Simulation summary

| compound | case | method | remark | energy of the transition state relative to the neutral passivated site alone and HCl in the gas [eV] |
|---|---|---|---|---|
| threefold-coordinated As with a dangling bond, bonded to one As, one Ga and one In, near the interface of Al₂O₃ on the As-terminated In₀.₅Ga₀.₅As(001) surface | 1.4 Å into the In0.5Ga0.5As from interface 2, the lower As-terminated (001) face of In0.5Ga0.5As against Al2O3, total charge 0, reaction: among the atoms of As-H + HCl, a step that breaks As-H, As-H and Ga-As and forms As-As and H-H | r2SCAN+rVV10 | one path at one site in one model; a more direct path may be much lower; not checked against measurements | 0.63 |